Relaxed structures from a DFT study of Ni on Ga's site at the Ga core of the 30° Shockley partial in GaP (F-43m)

They can include metastable forms and reference structures, such as a clean host or a free molecule. Learned potentials proposed many of the starting structures, and made any amorphous part.

The defect in the dipole's cell (Ga287NiP288, net moment 1 μB), relaxed in r2SCAN:
576
Lattice="20.6184 -18.908 0.9328 19.5518 18.908 -0.8187 0 0 15.4207" pbc="T T T"
P 12.014 9.042 -0.341
Ga 27.629 9.816 -0.26
P 16.535 5.896 -0.17
Ga 25.455 6.666 -0.172
P 18.74 9.033 -0.155
P 25.415 9.026 -0.194
Ga 14.26 9.82 -0.223
P 14.284 12.188 -0.203
Ga 16.601 3.539 -0.103
Ga 23.31 3.529 -0.059
P 23.232 5.887 -0.131
Ga 18.768 6.673 -0.136
Ga 20.97 9.813 -0.147
P 20.969 12.174 -0.119
Ga 16.527 12.969 -0.129
Ga 23.191 12.956 -0.145
P 23.21 15.318 -0.077
P 21.086 2.745 -0.049
P 16.586 15.333 -0.048
Ga 18.83 16.133 -0.024
P 12.472 -0.443 0.142
P 18.975 -0.397 0.073
Ga 14.627 0.396 0.057
Ga 21.193 0.388 0.064
Ga 25.838 -2.743 0.244
Ga 12.493 -2.81 0.278
P 28.168 -6.674 0.393
P 30.424 -3.458 0.394
Ga 10.315 -6.062 0.451
Ga 30.406 -5.849 0.485
P 10.345 -3.746 0.455
P 8.07 -6.745 0.573
Ga 5.863 -2.791 0.685
Ga 32.698 -2.759 0.788
P 5.904 -0.413 0.819
Ga 3.756 0.423 0.923
P 32.961 -0.404 1.128
P 39.63 -0.406 1.057
Ga 37.426 0.404 1.113
P 4.057 2.772 1.15
Ga 6.327 3.541 1.216
P 6.383 5.903 1.318
Ga 33.155 3.612 1.365
Ga 30.977 0.715 1.459
P 33.195 5.958 1.465
Ga 8.637 6.658 1.501
P 9.213 -0.603 1.614
P 10.986 2.696 1.626
P 30.941 2.96 1.617
P 28.749 9.052 1.642
Ga 10.892 9.852 1.562
Ga 13.215 3.529 1.736
P 13.162 5.891 1.662
P 26.58 5.9 1.741
Ga 15.402 6.676 1.742
Ga 28.805 6.69 1.683
P 15.385 9.039 1.718
Ga 24.306 9.806 1.742
P 17.728 2.747 1.848
P 19.888 5.889 1.799
Ga 22.116 6.668 1.794
P 22.082 9.028 1.776
Ga 17.623 9.818 1.77
P 17.636 12.181 1.799
P 24.295 12.166 1.765
Ga 19.869 12.967 1.818
P 24.448 2.754 1.87
Ga 19.955 3.53 1.861
Ga 26.682 3.54 1.857
P 19.916 15.33 1.895
Ga 22.145 16.129 1.879
P 15.653 -0.4 2.037
P 22.343 -0.399 1.992
P 29.004 -0.36 1.976
Ga 11.304 0.372 1.995
Ga 17.865 0.392 1.998
Ga 24.557 0.4 1.974
P 18.004 -16.137 2.109
Ga 20.23 -15.342 2.081
P 20.24 -3.54 2.113
Ga 15.778 -2.759 2.135
Ga 22.465 -2.755 2.12
P 20.293 -12.981 2.158
Ga 15.852 -12.18 2.209
Ga 22.525 -12.195 2.171
P 15.865 -9.824 2.239
P 22.55 -9.832 2.202
Ga 18.084 -9.043 2.199
Ga 24.786 -9.049 2.247
P 18.068 -6.684 2.187
P 24.785 -6.683 2.225
Ga 20.291 -5.899 2.174
P 13.573 -3.562 2.222
P 26.994 -3.523 2.211
Ga 13.61 -5.923 2.262
Ga 27.022 -5.891 2.295
Ga 9.19 -2.892 2.307
Ga 29.234 -2.71 2.261
P 29.277 -9.868 2.395
Ga 11.413 -9.08 2.374
P 11.404 -6.727 2.397
P 31.529 -6.673 2.449
Ga 6.959 -5.965 2.511
Ga 33.781 -5.919 2.648
P 6.974 -3.61 2.559
Ga 7.212 0.389 2.627
P 33.825 -3.551 2.725
Ga 36.088 -2.77 2.814
P 2.729 -0.409 2.855
Ga 0.532 0.404 2.908
P 36.27 -0.401 3.012
Ga 34.087 0.456 3.082
P 7.499 2.709 3.132
P 34.212 2.807 3.299
Ga 32.021 6.682 3.41
Ga 9.779 3.443 3.478
Ni 29.982 3.561 3.543
P 9.773 5.833 3.461
P 29.867 5.791 3.538
P 12.014 9.04 3.516
Ga 12.013 6.66 3.564
Ga 14.257 9.825 3.633
Ga 27.641 9.827 3.578
P 14.353 2.741 3.706
P 16.53 5.889 3.685
P 23.237 5.889 3.718
Ga 18.765 6.67 3.718
Ga 25.462 6.673 3.668
P 18.742 9.032 3.699
P 25.422 9.035 3.657
Ga 20.973 9.815 3.707
P 14.276 12.195 3.655
P 20.98 12.179 3.734
Ga 16.519 12.972 3.725
Ga 23.207 12.966 3.708
P 21.083 2.745 3.797
P 27.887 2.841 3.752
Ga 16.592 3.528 3.755
Ga 23.303 3.529 3.776
P 16.569 15.336 3.805
P 23.256 15.333 3.775
Ga 18.811 16.131 3.831
P 19.008 -0.402 3.917
P 25.667 -0.392 3.923
Ga 14.476 0.39 3.934
Ga 21.215 0.389 3.903
Ga 27.846 0.512 3.872
P 21.33 -16.137 4.001
Ga 16.888 -15.337 4.05
Ga 23.569 -15.341 4.016
Ga 19.115 -2.759 4.03
P 12.232 -0.418 4.039
P 16.953 -12.976 4.123
P 23.637 -12.981 4.102
Ga 19.176 -12.192 4.093
P 19.197 -9.83 4.124
Ga 21.425 -9.046 4.125
P 21.414 -6.685 4.11
Ga 16.948 -5.91 4.116
Ga 23.646 -5.902 4.137
P 16.902 -3.55 4.058
P 23.601 -3.542 4.069
Ga 12.44 -2.773 4.137
Ga 25.833 -2.743 4.104
Ga 25.88 -12.202 4.168
P 25.912 -9.835 4.189
Ga 14.742 -9.064 4.179
P 14.735 -6.704 4.172
P 12.535 -9.869 4.26
Ga 28.156 -9.053 4.296
P 28.165 -6.674 4.251
Ga 10.26 -5.905 4.312
Ga 30.406 -5.855 4.345
P 10.222 -3.511 4.325
P 30.423 -3.465 4.263
P 8.062 -6.723 4.425
Ga 5.936 -2.792 4.534
Ga 32.691 -2.743 4.647
P 6.184 -0.423 4.629
Ga 3.938 0.396 4.744
P 39.56 -0.406 4.914
P 32.922 -0.379 4.971
Ga 37.359 0.408 4.973
P 4.088 2.759 4.994
Ga 6.346 3.53 5.056
P 6.393 5.897 5.162
Ga 33.122 3.623 5.27
P 33.186 5.966 5.318
Ga 8.642 6.659 5.35
P 30.891 2.953 5.443
Ga 28.794 6.687 5.417
Ga 10.893 9.854 5.418
Ga 30.968 0.718 5.524
P 10.945 2.672 5.506
P 13.151 5.874 5.521
P 28.746 9.05 5.483
Ga 13.196 3.505 5.601
Ga 26.632 3.535 5.6
P 26.57 5.9 5.588
Ga 15.395 6.667 5.597
Ga 22.117 6.665 5.642
P 15.383 9.033 5.57
P 22.081 9.025 5.63
Ga 17.622 9.815 5.622
Ga 24.305 9.802 5.592
P 17.637 12.179 5.647
P 24.29 12.16 5.624
P 17.733 2.747 5.698
P 24.413 2.749 5.71
Ga 19.958 3.529 5.712
P 19.89 5.887 5.652
Ga 19.87 12.967 5.667
P 19.921 15.331 5.736
Ga 22.15 16.134 5.717
P 15.674 -0.406 5.833
P 28.975 -0.38 5.828
Ga 17.879 0.391 5.819
Ga 24.516 0.396 5.822
Ga 20.215 -15.34 5.934
P 22.313 -0.405 5.851
P 17.985 -16.137 5.96
P 20.286 -12.98 6.013
Ga 22.517 -12.191 6.027
P 18.064 -6.686 6.046
Ga 20.287 -5.904 6.031
P 13.576 -3.569 6.043
P 20.233 -3.545 5.972
Ga 15.78 -2.764 5.973
Ga 22.456 -2.76 5.975
Ga 11.177 0.363 6.045
Ga 15.848 -12.181 6.067
P 15.862 -9.825 6.099
P 22.546 -9.83 6.056
Ga 24.783 -9.05 6.105
Ga 18.081 -9.045 6.057
P 24.78 -6.686 6.081
Ga 13.614 -5.929 6.099
P 26.987 -3.528 6.07
Ga 29.228 -2.724 6.133
P 29.279 -9.868 6.248
Ga 11.411 -9.088 6.181
P 11.406 -6.736 6.186
Ga 27.018 -5.895 6.154
P 31.528 -6.672 6.308
Ga 6.953 -5.976 6.375
Ga 9.158 -2.889 6.374
Ga 33.776 -5.903 6.506
P 6.95 -3.626 6.453
P 33.814 -3.531 6.591
P 2.755 -0.401 6.641
Ga 36.081 -2.765 6.674
Ga 0.548 0.404 6.707
Ga 7.084 0.408 6.68
P 36.232 -0.398 6.885
Ga 34.023 0.436 6.985
P 7.462 2.737 7.008
P 9.157 -0.596 7.06
P 34.215 2.792 7.163
Ga 9.757 3.463 7.347
P 9.766 5.846 7.318
Ga 32.074 6.728 7.27
Ga 29.866 3.63 7.423
P 29.854 5.977 7.39
Ga 12.01 6.663 7.42
P 12.015 9.042 7.37
Ga 27.629 9.814 7.419
P 16.536 5.895 7.539
Ga 25.452 6.667 7.513
P 25.414 9.026 7.512
Ga 14.259 9.825 7.484
P 14.282 12.194 7.502
P 14.376 2.741 7.559
P 27.691 2.782 7.575
Ga 16.602 3.538 7.606
Ga 23.295 3.528 7.63
P 23.229 5.886 7.574
Ga 18.769 6.673 7.572
P 18.741 9.033 7.554
Ga 20.971 9.812 7.56
P 20.969 12.174 7.589
Ga 16.527 12.971 7.576
Ga 23.191 12.956 7.562
P 23.211 15.317 7.631
Ga 27.811 0.437 7.709
P 21.076 2.743 7.655
P 16.586 15.334 7.65
Ga 18.83 16.134 7.68
P 21.335 -16.139 7.842
P 18.972 -0.399 7.779
P 25.626 -0.401 7.764
Ga 14.63 0.395 7.767
Ga 21.189 0.386 7.765
Ga 16.888 -15.341 7.907
Ga 23.576 -15.344 7.857
P 23.64 -12.984 7.947
Ga 19.175 -12.195 7.949
P 16.886 -3.543 7.915
P 23.591 -3.548 7.923
Ga 19.103 -2.757 7.886
P 12.473 -0.443 7.852
P 16.952 -12.98 7.978
Ga 25.885 -12.213 8.016
P 19.197 -9.834 7.979
P 25.913 -9.843 8.042
Ga 14.741 -9.049 8.035
Ga 21.423 -9.05 7.982
P 14.722 -6.69 8.03
P 21.412 -6.689 7.965
Ga 16.94 -5.903 7.972
Ga 23.642 -5.907 7.993
Ga 12.493 -2.811 7.987
Ga 25.818 -2.751 7.96
P 12.521 -9.822 8.117
P 28.164 -6.678 8.107
P 30.424 -3.464 8.126
Ga 28.156 -9.057 8.151
Ga 10.315 -6.064 8.156
Ga 30.404 -5.851 8.203
P 10.346 -3.747 8.165
P 8.071 -6.747 8.276
Ga 5.864 -2.792 8.393
Ga 32.692 -2.699 8.524
P 5.905 -0.413 8.526
Ga 3.757 0.423 8.628
P 39.624 -0.404 8.749
Ga 37.417 0.402 8.799
P 32.848 -0.348 8.893
P 4.058 2.772 8.857
Ga 6.328 3.54 8.925
P 6.383 5.903 9.028
Ga 33.153 3.609 9.134
P 33.195 5.956 9.176
Ga 8.638 6.658 9.212
P 9.213 -0.604 9.325
P 10.987 2.695 9.336
P 30.945 2.895 9.335
Ga 28.754 6.742 9.326
P 28.739 9.085 9.345
Ga 10.893 9.853 9.274
Ga 13.216 3.528 9.447
P 13.163 5.89 9.372
P 26.557 5.906 9.447
P 15.386 9.039 9.424
Ga 24.305 9.808 9.447
Ga 26.608 3.545 9.516
P 19.888 5.888 9.509
Ga 15.403 6.676 9.451
Ga 22.115 6.668 9.5
P 22.082 9.028 9.486
Ga 17.624 9.818 9.478
P 17.637 12.181 9.505
P 24.295 12.167 9.474
Ga 19.869 12.967 9.526
P 28.877 -0.393 9.637
P 17.728 2.747 9.558
P 24.401 2.748 9.573
Ga 19.954 3.529 9.571
P 19.917 15.33 9.599
Ga 22.145 16.128 9.586
P 15.656 -0.399 9.748
P 22.316 -0.405 9.704
Ga 11.305 0.371 9.705
Ga 17.869 0.392 9.709
Ga 24.52 0.392 9.684
P 18.003 -16.141 9.807
Ga 20.228 -15.344 9.784
P 20.232 -3.545 9.823
Ga 15.779 -2.758 9.845
Ga 22.454 -2.761 9.831
P 20.292 -12.984 9.865
Ga 15.857 -12.181 9.922
Ga 22.523 -12.199 9.88
P 15.864 -9.825 9.949
P 22.546 -9.837 9.911
Ga 18.083 -9.045 9.91
P 18.065 -6.686 9.897
P 24.775 -6.693 9.935
Ga 20.287 -5.903 9.885
P 13.574 -3.561 9.932
P 26.969 -3.541 9.923
Ga 30.93 0.637 9.949
Ga 24.782 -9.056 9.958
Ga 13.611 -5.921 9.971
Ga 27.01 -5.902 10.008
Ga 9.19 -2.893 10.016
Ga 29.197 -2.713 9.971
P 29.278 -9.869 10.106
Ga 11.416 -9.074 10.077
P 11.403 -6.723 10.107
P 31.533 -6.674 10.161
Ga 6.959 -5.966 10.216
P 6.973 -3.611 10.268
Ga 7.21 0.388 10.337
Ga 33.784 -5.914 10.354
P 33.839 -3.55 10.428
Ga 36.104 -2.776 10.521
P 2.73 -0.409 10.559
Ga 0.533 0.404 10.606
P 36.332 -0.417 10.713
Ga 34.142 0.375 10.789
P 7.498 2.708 10.842
P 34.252 2.759 11.008
Ga 32.093 6.724 11.127
Ga 9.779 3.442 11.189
P 9.773 5.832 11.171
P 12.015 9.038 11.226
Ga 29.889 3.706 11.268
P 29.854 6.027 11.253
Ga 12.013 6.659 11.275
Ga 14.259 9.821 11.34
Ga 27.631 9.84 11.29
P 14.354 2.742 11.417
P 27.73 2.765 11.435
P 16.53 5.889 11.396
P 23.231 5.891 11.431
Ga 18.766 6.671 11.429
Ga 25.45 6.681 11.381
P 18.742 9.033 11.41
P 25.417 9.04 11.369
Ga 20.973 9.815 11.417
P 14.28 12.189 11.359
P 20.979 12.18 11.444
Ga 16.523 12.966 11.435
Ga 23.206 12.966 11.418
P 21.078 2.745 11.513
Ga 16.593 3.529 11.467
Ga 23.292 3.533 11.495
P 16.579 15.328 11.514
P 23.254 15.333 11.485
Ga 18.818 16.128 11.54
P 19.008 -0.401 11.634
P 25.613 -0.403 11.642
Ga 14.478 0.391 11.645
Ga 21.215 0.389 11.625
Ga 27.807 0.388 11.583
P 21.333 -16.138 11.704
Ga 23.571 -15.341 11.723
Ga 19.116 -2.758 11.743
P 12.233 -0.417 11.75
Ga 16.905 -15.343 11.755
P 16.961 -12.981 11.831
P 23.639 -12.981 11.811
Ga 19.182 -12.194 11.802
P 19.197 -9.832 11.834
Ga 21.424 -9.048 11.836
P 21.41 -6.688 11.821
Ga 16.952 -5.906 11.827
Ga 23.641 -5.908 11.848
P 16.903 -3.547 11.77
P 23.588 -3.549 11.78
Ga 12.441 -2.772 11.847
Ga 25.815 -2.754 11.817
Ga 25.881 -12.202 11.878
P 25.914 -9.834 11.899
Ga 14.756 -9.051 11.89
P 14.738 -6.695 11.883
P 12.544 -9.841 11.973
Ga 28.158 -9.05 12.006
P 28.171 -6.67 11.959
Ga 10.26 -5.902 12.023
Ga 30.411 -5.837 12.05
P 10.221 -3.509 12.035
P 30.44 -3.447 11.96
P 8.059 -6.715 12.136
Ga 5.934 -2.794 12.244
P 6.181 -0.424 12.339
Ga 32.732 -2.735 12.359
Ga 31.014 0.635 12.44
Ga 3.933 0.396 12.454
P 39.589 -0.411 12.622
P 33.069 -0.413 12.739
Ga 37.398 0.403 12.676
P 4.086 2.759 12.704
Ga 6.344 3.529 12.767
P 6.392 5.897 12.872
Ga 33.191 3.616 12.959
P 33.209 5.962 13.032
P 30.998 2.879 13.131
Ga 8.642 6.659 13.06
Ga 10.893 9.856 13.126
P 10.944 2.671 13.216
P 13.151 5.874 13.232
Ga 28.756 6.745 13.209
P 28.74 9.087 13.206
Ga 13.195 3.504 13.312
P 26.559 5.907 13.304
Ga 15.395 6.666 13.307
P 15.383 9.032 13.28
P 22.08 9.026 13.343
Ga 17.622 9.815 13.334
Ga 24.303 9.804 13.31
P 24.289 12.162 13.336
P 17.735 2.748 13.412
P 24.409 2.75 13.43
Ga 19.96 3.53 13.43
Ga 26.617 3.546 13.357
P 19.89 5.889 13.365
Ga 22.116 6.667 13.36
P 17.637 12.179 13.361
Ga 19.87 12.967 13.379
Ga 22.149 16.134 13.43
P 15.675 -0.404 13.546
P 29.083 -0.333 13.487
Ga 17.88 0.393 13.534
P 19.921 15.33 13.45
Ga 20.23 -15.339 13.641
P 22.319 -0.402 13.577
Ga 24.526 0.394 13.561
P 18.008 -16.139 13.664
P 20.292 -12.979 13.722
Ga 22.522 -12.189 13.737
Ga 20.29 -5.901 13.744
P 20.235 -3.542 13.685
Ga 15.781 -2.762 13.685
Ga 22.458 -2.759 13.691
Ga 15.868 -12.176 13.776
P 15.869 -9.821 13.81
P 22.549 -9.827 13.767
Ga 18.088 -9.041 13.768
Ga 24.786 -9.046 13.814
P 18.067 -6.683 13.758
P 24.786 -6.681 13.79
Ga 13.616 -5.925 13.812
P 13.577 -3.565 13.754
P 26.998 -3.519 13.772
Ga 29.232 -2.675 13.806
Ga 11.176 0.363 13.755
Ga 11.418 -9.077 13.902
P 11.407 -6.727 13.898
Ga 27.024 -5.886 13.859
P 29.28 -9.868 13.958
P 31.531 -6.67 14.013
Ga 6.952 -5.975 14.092
Ga 9.157 -2.889 14.085
Ga 33.785 -5.922 14.215
P 6.949 -3.626 14.165
P 33.838 -3.559 14.293
Ga 36.099 -2.774 14.386
P 2.757 -0.401 14.357
Ga 0.552 0.405 14.427
Ga 7.081 0.407 14.391
P 36.313 -0.412 14.602
Ga 34.132 0.428 14.666
P 7.46 2.737 14.719
P 9.155 -0.596 14.771
P 34.265 2.783 14.857
P 9.765 5.845 15.029
Ga 32.088 6.733 14.981
Ga 9.755 3.462 15.058
Ga 29.911 3.626 15.084
P 29.873 5.974 15.102
Ga 12.009 6.663 15.13
P 14.375 2.741 15.27
P 27.731 2.791 15.29
Ga 27.905 0.446 15.391
P 25.697 -0.389 15.482
P 21.336 -16.138 15.557
Ga 16.921 -15.338 15.611
Ga 23.577 -15.344 15.57
P 16.888 -3.541 15.627
P 23.606 -3.539 15.634
Ga 19.105 -2.754 15.599
P 16.963 -12.977 15.69
P 23.641 -12.982 15.659
Ga 19.183 -12.19 15.66
Ga 25.886 -12.211 15.727
P 19.203 -9.829 15.691
Ga 14.745 -9.046 15.746
Ga 21.429 -9.044 15.692
P 14.724 -6.687 15.741
P 21.419 -6.683 15.676
Ga 16.942 -5.901 15.684
Ga 23.65 -5.899 15.702
P 12.526 -9.818 15.829
P 25.915 -9.84 15.752
Ga 28.157 -9.054 15.86
